Calculated properties

## C15 Cr2Nb
BLYP results
density of states within about 0.4 eV of the Fermi level: 1.175 states/eV per atom

## PtTaZrGe2 [Cm]
PBEsol results
density of states within about 0.4 eV of the Fermi level: 0.485 states/eV per atom
shear modulus (Hill average): 51.37 GPa
Young's modulus (Hill average): 140.8 GPa
highest zone-centre vibration of the computed cell: 278.6 cm⁻¹
Poisson's ratio (Hill average): 0.370
longitudinal speed of sound in a polycrystal: 4.550 km/s

## RuCo2NiAl4 [P4/mmm]
optB88-vdW results
density of states within about 0.4 eV of the Fermi level: 0.462 states/eV per atom

## IrRuCa2O6 [C2/m]
MS2 results
density of states within about 0.4 eV of the Fermi level: 0.337 states/eV per atom
spin polarisation near the Fermi level: -21.54 %
largest spin moment on one atom: 1.402 μB